Computed values

Fe3Co2Pd (space group Cmmm)
functional: PBEsol
net magnetization: 2.07 μB per atom

Ba2PbHfO6 (space group P4/mmm)
functional: r²SCAN
bulk modulus B0: 147 GPa

KNaVF6 (space group F-43m), -1% biaxial strain parallel to (001)
functional: PBEsol
volume: 15.2 Å³ per atom

BaSrTi2O6 (space group Cm), +2% biaxial strain in the (001) plane
functional: PBEsol
distance from Sr to its farthest first-shell neighbor: 3.069 Å
strain component in the direction normal to (001): -1.596 %